DFT results

Crystal; Space group; System; Method; Remark; Result
WSSe; -; two-dimensional (2D) nanosheet; WC; -; ionization potential 5.41 eV
ordered Ge0.5Si0.5O2; P2_1, monoclinic; at 2 GPa; GLLB-SC; doubtful; hole effective mass (harmonic mean over directions) 3.311 m₀
KLiH2Te2; Pm; +0.8% uniaxial strain along [001]; GGA-PBE; -; "lattice parameter along the a axis 4.800 Å; b 5.208 Å; unit-cell parameter c 7.229 Å; theoretical density 2.889 g/cm^3; nearest-neighbor distance averaged over all atoms 2.029 Å; distance from lithium to the closest atom in its first coordination shell 2.343 Å"
HfMo2ReS8; P3m1, trigonal; -4.5% uniaxial strain along [0001], other dimensions held; PBE+D3(BJ); -; magnetic moment 0.04 Bohr magnetons per atom
NbWRh3Co3; P-4m2, tetragonal; -; GGA-PBE; -; magnetic moment 0.08 Bohr magnetons per atom
TaAs; I41md; +1.6% biaxial strain in the (001) plane; GGA-PBE; -; lowest zone-center optical phonon frequency (negative if imaginary) 117.7 cm^-1
ordered LiCl0.8Br0.2; Immm, orthorhombic; at 10 GPa; GGA-PBEsol; -; theoretical minimum vertical band gap 6.125 eV
cubic TiC; -; at 7.5 GPa; AM05; -; "DOS within ~0.2 eV of EF 0.148 states/eV per atom; direction-averaged Drude plasma frequency 3.606 eV; direction-averaged ρλ 23.46 10⁻¹⁶ Ω m²"
LaPbAlNbO6; F-43m; -; RPBE; -; DOS within ~0.2 eV of EF 0.532 states/eV per atom
NiNbO2S2; Pm, monoclinic; at 8 GPa; GGA-PBEsol; -; "lattice parameter along the a axis 4.809 Å; b 3.344 Å; unit-cell parameter c 4.794 Å; theoretical density 5.338 g/cm^3; nearest-neighbor distance averaged over all atoms 1.970 Å; average Ni-site bond length (6 nearest neighbors) 2.110 Å"
ordered Zr0.75Ti0.25Se2; I-42m, tetragonal; -; MACE-MPA-0 (machine-learned potential); -; lowest zone-center optical phonon frequency (negative if imaginary) 12.42 cm^-1
ScInAlN3; P3m1; P3m1 order with 17% unlike pairs; GGA-PBEsol; -; E_f -0.98 eV per atom
NiB; Pm-3m; -; SevenNet-l3i5 (machine-learned potential); -; bulk modulus K 364 GPa
HfP2S6; Fdd2; -1% biaxial strain in the (001) plane; r2SCAN meta-GGA; -; "lattice parameter along the a axis 7.892 Å; b 11.31 Å; unit-cell parameter c 21.75 Å; theoretical density 2.961 g/cm^3; nearest-neighbor distance averaged over all atoms 2.077 Å; distance from sulfur to the closest atom in its first coordination shell 2.013 Å"
TiPdSi2; Pmn2_1, orthorhombic; +1% uniaxial strain along [001], other dimensions held; GGA-PBEsol; -; "nearest-neighbor distance averaged over all atoms 2.531 Å; distance from silicon to the closest atom in its first coordination shell 2.510 Å; longest Si–X distance (X = first-shell neighbor) 3.238 Å"
SrSc2NbO6; R32; -; revPBE; -; DOS within ~0.2 eV of EF 0.487 states/eV per atom
BaSrTi2O6; P4/mmm; +2% uniaxial strain along [110]; GGA-PBE; doubtful; hole effective mass (harmonic mean over directions) 1.201 m₀
NbW2Mo; P2/m, monoclinic; -1% biaxial strain in the (001) plane; TPSS; -; "DOS within ~0.2 eV of EF 0.416 states/eV per atom; average Fermi velocity 7.670 10⁵ m/s"
Mg3SiGe2N6; P31m; P31m order with 33% unlike pairs; PBE0; -; theoretical band gap 2.51 eV
Pt4Zn3Ga3; P2/m, monoclinic; -; GGA-PBE; -; DOS within ~0.2 eV of EF 0.371 states/eV per atom
monoclinic HfO2; P21/c; +1.5% uniaxial strain along [010]; vdW-DF-cx; -; electron effective mass m* 1.24 m₀
ordered InTe0.5Se0.5; R3m, rhombohedral; -4.5% biaxial strain in the (0001) plane; PET-OMAD-S+D3(BJ) (machine-learned potential); -; "strain energy 29.24 meV/atom; mean biaxial stress (tension positive) -3.735 GPa"
IrFe2Ni; P3m1, trigonal; -; MACE-MPA-0 (machine-learned potential); -; "elastic constant C44 52.26 GPa; ν (Hill average) 0.354; polycrystalline P-wave velocity 4.783 km/s; S-wave velocity of the polycrystalline material 2.273 km/s; elastic-constant Debye temperature TD 325.7 K"
Mg4TiN4; P-43m; -; GGA-PBE; -; E_f -0.49 eV per atom